First-principles data

With r²SCAN+SOC, we obtain for palladium-site indium (In_Pd) (11-fold site) in Pd5AuAs (P4/mmm, tetragonal) (site fraction 1/20) a density of states N(E) averaged over approximately E_F ± 0.4 eV of 0.460 states/eV per atom.

Calculations on the neutral nitrogen interstitial (N_i) in BaTa5O8 (P4/m, tetragonal) (supercell of 28 atoms) with HSE06 yield a density of states N(E) averaged over approximately E_F ± 0.4 eV of 0.165 states/eV per atom.

With r²SCAN+rVV10, we obtain for a neutral Pd interstitial in PdNb2S6 (C2/m) (27-atom cell) a density of states N(E) averaged over approximately E_F ± 0.4 eV of 0.234 states/eV per atom.

Calculations on Sr2PtNi3Sb4 (P-4m2, tetragonal) with BEEF-vdW yield a density of states N(E) averaged over approximately E_F ± 0.4 eV of 0.562 states/eV per atom.

Calculations on zirconium-site scandium (Sc_Zr) in ZrCu2Sn (P63/mmc, hexagonal) (site fraction 1/8) with PBEsol yield a density of states N(E) averaged over approximately E_F ± 0.4 eV of 0.223 states/eV per atom.

With r²SCAN+rVV10, we obtain for a neutral sulfur-site vacancy (V_S) (site 4 of 4) in Bi5S7 (C2/m, monoclinic) (supercell of 36 atoms) a density of states N(E) averaged over approximately E_F ± 0.4 eV of 0.072 states/eV per atom.

With r²SCAN+SOC, we obtain for ZrRhAl2 (P4/mmm, tetragonal) a density of states N(E) averaged over approximately E_F ± 0.4 eV of 0.537 states/eV per atom.

With HISS, we obtain for Ga substituting for Sn (site 1 of 2) in CaRu4Sn6 (I-42m) (1 in 18) a density of states N(E) averaged over approximately E_F ± 0.4 eV of 0.436 states/eV per atom.

With HSE06, we obtain for a neutral hafnium-on-zirconium antisite (Hf_Zr) (site 1 of 4) in Hf3Zr4TiN8 (Cm, monoclinic) (supercell of 48 atoms) a density of states N(E) averaged over approximately E_F ± 0.4 eV of 0.290 states/eV per atom.

Calculations on a neutral tantalum-site vacancy (V_Ta) in TaTi3C4 (Pm-3m, cubic) (supercell of 32 atoms) with HISS yield a density of states N(E) averaged over approximately E_F ± 0.4 eV of 0.169 states/eV per atom.

Calculations on Ba2MgPd4Sb3 (P-4m2, tetragonal) with HSEsol yield a density of states N(E) averaged over approximately E_F ± 0.4 eV of 0.369 states/eV per atom.

Calculations on selenium-site chlorine (Cl_Se) (next to 3 Nb) in NbMo3S4Se4 (P-6m2, hexagonal) (site fraction 1/16) with rVV10 yield a density of states N(E) averaged over approximately E_F ± 0.4 eV of 0.197 states/eV per atom.

Calculations on MnVB6 (Cm, monoclinic) with revTPSS yield a density of states N(E) averaged over approximately E_F ± 0.4 eV of 0.292 states/eV per atom, an electron spin polarization in an energy window around E_F of 11.13 % and a highest spin moment of any atom of 1.016 μB.

With BEEF-vdW, we obtain for TaV3Cu2 (Amm2, orthorhombic) a density of states N(E) averaged over approximately E_F ± 0.4 eV of 0.957 states/eV per atom and an excess enthalpy over a mechanical mixture of Fmmm V2Cu and Fmmm Ta2Cu of 25.78 meV/atom.

With AM05, we obtain for Al2NAs (Pmn21, orthorhombic) a density of states N(E) averaged over approximately E_F ± 0.4 eV of 0.107 states/eV per atom.

With HSE06, we obtain for Ca2Ir4ZnGa3 (P-4m2, tetragonal) a density of states N(E) averaged over approximately E_F ± 0.4 eV of 0.275 states/eV per atom.